Simulation summary

one Li atom on free-standing monolayer 1H-MoS2 with Re in place of one Mo, at the transition state for passing through | r²SCAN+rVV10 | nearest-neighbour Li–S distance 2.31 Å | energy cost of deforming the sheet 1.93 eV